First-principles data

RuAg (space group Cmmm) was studied in LAK, where its density of states within about 0.2 eV of the Fermi level equals 0.587 states/eV per atom, its mean Fermi velocity equals 6.846 10⁵ m/s, its spin polarisation near the Fermi level equals -21.84 % and its largest spin moment on one atom equals 1.505 μB.

Within GGA-PBE, NiAgCu₄Al₂ (space group #160) (+0.8% uniaxial strain along [11-20]) is found to have a density of states within about 0.2 eV of the Fermi level of 0.317 states/eV per atom, an energy relative to the unstrained cell of 0.155 meV/atom and a uniaxial stress, positive in tension of 0.610 GPa.

Within GGA-PBE, WOs₂Al (space group #225) is found to have a density of states within about 0.2 eV of the Fermi level of 0.711 states/eV per atom and a mean Fermi velocity of 3.314 10⁵ m/s.

BaZrIn₆ (space group #123) was studied in DFT-LDA, where its density of states within about 0.2 eV of the Fermi level equals 0.490 states/eV per atom.